[r2SCAN meta-GGA] CdSiN2 [Pna2_1]: specific heat capacity at constant volume c_V (T = 298 K) = 0.391 J g⁻¹ K⁻¹
[r2SCAN+rVV10] Ni(C2H8N2)(C2O4) [C2/m]: specific heat capacity at constant volume c_V (T = 298 K) = 0.936 J g⁻¹ K⁻¹
[r2SCAN meta-GGA] G-lanthanum pyrosilicate [P2_1/c]: specific heat capacity at constant volume c_V (T = 298 K) = 0.431 J g⁻¹ K⁻¹
[r2SCAN+U] Mg(VO)2(PO4)2 [C2/m]: specific heat capacity at constant volume c_V (T = 298 K) = 0.695 J g⁻¹ K⁻¹
[r2SCAN+U+rVV10] molybdenum(V) fluoride [Pbcm]: specific heat capacity at constant volume c_V (T = 298 K) = 0.627 J g⁻¹ K⁻¹
[r2SCAN+U] Mn2Ge3O8 [C2/m]: specific heat capacity at constant volume c_V (T = 298 K) = 0.518 J g⁻¹ K⁻¹
[r2SCAN+U] Fe2O(PO4) [C2/c]: specific heat capacity at constant volume c_V (T = 298 K) = 0.627 J g⁻¹ K⁻¹
[r2SCAN meta-GGA] ScGaO3 [C2/c]: specific heat capacity at constant volume c_V (T = 298 K) = 0.569 J g⁻¹ K⁻¹
[r2SCAN+rVV10] KPb2(CO3)2F [P63/mmc]: specific heat capacity at constant volume c_V (T = 298 K) = 0.359 J g⁻¹ K⁻¹
[r2SCAN meta-GGA] InRhF6 [R-3]: specific heat capacity at constant volume c_V (T = 298 K) = 0.493 J g⁻¹ K⁻¹
[r2SCAN+U] BaLaBiNiO6 [P1]: specific heat capacity at constant volume c_V (T = 298 K) = 0.328 J g⁻¹ K⁻¹
[r2SCAN+U] ZrVSi2O7 [C2]: specific heat capacity at constant volume c_V (T = 298 K) = 0.592 J g⁻¹ K⁻¹
[r2SCAN+U] CuNiO2 [C2/m]: specific heat capacity at constant volume c_V (T = 298 K) = 0.520 J g⁻¹ K⁻¹
[r2SCAN+U+rVV10] RbMn2Cl5 [Cmcm]: specific heat capacity at constant volume c_V (T = 298 K) = 0.510 J g⁻¹ K⁻¹
[r2SCAN meta-GGA] MgS [R3m]: specific heat capacity at constant volume c_V (T = 298 K) = 0.773 J g⁻¹ K⁻¹
[r2SCAN meta-GGA] CuCo4InSe8 [F-43m]: specific heat capacity at constant volume c_V (T = 298 K) = 0.309 J g⁻¹ K⁻¹
[r2SCAN meta-GGA] ThGeO4 [I41/amd]: specific heat capacity at constant volume c_V (T = 298 K) = 0.310 J g⁻¹ K⁻¹
[r2SCAN meta-GGA] gadolinium disilicate [C2/m]: specific heat capacity at constant volume c_V (T = 298 K) = 0.395 J g⁻¹ K⁻¹
[r2SCAN+rVV10] silver difluoride [Pbcn]: specific heat capacity at constant volume c_V (T = 298 K) = 0.457 J g⁻¹ K⁻¹
[r2SCAN meta-GGA] Ba2ZnGe2OS6 [P-421m]: specific heat capacity at constant volume c_V (T = 298 K) = 0.385 J g⁻¹ K⁻¹
[r2SCAN meta-GGA] lithium calcium hexafluoroaluminate (LiCAF): specific heat capacity at constant volume c_V (T = 298 K) = 0.950 J g⁻¹ K⁻¹
[r2SCAN+rVV10] Na2TeBr6 [R-3]: specific heat capacity at constant volume c_V (T = 298 K) = 0.334 J g⁻¹ K⁻¹
[r2SCAN meta-GGA] MgZrTeO6 [P-31c]: specific heat capacity at constant volume c_V (T = 298 K) = 0.487 J g⁻¹ K⁻¹
[r2SCAN+U] Zn2VO4 [Imma]: specific heat capacity at constant volume c_V (T = 298 K) = 0.554 J g⁻¹ K⁻¹